Crystal & Symmetry & Functional & Result \\
\hline
VCrCo2 & P4/mmm & r2SCAN meta-GGA & log moment slope with log volume 1.37; hydrostatic bulk modulus 200 GPa \\
Hf$_6$Ga$_2$B & P-62m & r2SCAN meta-GGA & interband ε2 (3 eV) 13; interband ε2 (5 eV) 9.6 \\
RbBaNbS4 & P21/m & r2SCAN with spin–orbit coupling & valence spin splitting 0.00 meV; valence spin splitting coefficient α 0.00 eV Å; conduction spin splitting 0.00 meV; conduction spin splitting coefficient α 0.00 eV Å \\
CuAsCl & R-3m & r2SCAN+rVV10 & nearest neighbours (Cu–As) 2.29 Å; nearest neighbours (Cu–Cl) 2.30 Å \\